Simulation summary

Compound; Space group; Theory; Result
Li4Ca18Ni5Pd9N9; Pmmm; r²SCAN; "density 4.41 g/cm³; energy above competing phases 39 meV/atom; cohesive energy 3.97 eV/atom; states at Fermi level 0.21 per eV per atom"
PdSb₃V₃; C2/m; r2SCAN+rVV10; "largest atomic moment 2.07 μB; magnetisation 0.18 T; size of the spin polarisation at Fermi level 4 %"